DFT results

| compound | case | functional | remark | result |
|---|---|---|---|---|
| gaseous Mg(EtCp)(NH2)⁻ | doublet, anion of: amido(ethylcyclopentadienyl)magnesium | ωB97X-D3(BJ) | the ion is at best metastable | shortest Mg–C bond length (central atom to ligand) 2.439 angstrom; longest Mg–C distance from the central atom to a ligand 2.460 angstrom; interatomic distance d(Mg-N) 1.958 angstrom; EtCp-Mg-N angle 125 degrees |
| gaseous Mg(EtCp)(OH)⁻ | doublet, anion of: (ethylcyclopentadienyl)(hydroxo)magnesium | ωB97X-D3(BJ) | the ion is at best metastable | shortest Mg–C bond length (central atom to ligand) 2.422 angstrom; longest Mg–C distance from the central atom to a ligand 2.458 angstrom; interatomic distance d(Mg-O) 1.886 angstrom; EtCp-Mg-O angle 126 degrees |